DFT results

formula; system; method; remark; ¹¹⁵In Fermi contact hyperfine coupling [MHz]; A_min(¹¹⁵In) (hyperfine principal value of smallest magnitude) [MHz]; principal value of A(¹¹⁵In) with the second-largest magnitude [MHz]; principal ¹¹⁵In hyperfine coupling constant of greatest magnitude [MHz]
amorphous oxide of In and Zn in the atomic ratio 2:1; "In atom (neighbours O at 2.10, 2.13, 2.14, 2.14 and 2.15 Å; nearest metal Zn at 3.07 Å; 4.04 Å from the defect) at an O vacancy with one H 2.6 Å away (charge 0; as H on metal; the missing O was bonded to 3 In and 1 Zn; the metals nearest to the vacant site are In at 1.8 Å, Zn at 1.9 Å, In at 2.2 Å, In at 2.7 Å and In at 3.4 Å)"; r2SCAN; "not checked against measurements; a learned potential made the glass; the structure isn't a minimum in HSE06; it may ionize in a larger cell; this method's Ga and In couplings were 30 to 70% too small in two measured radicals; the isotropic part lacks core polarization; this form is never the stable one in HSE06"; 89.4; 88.9; 89.0; 90.2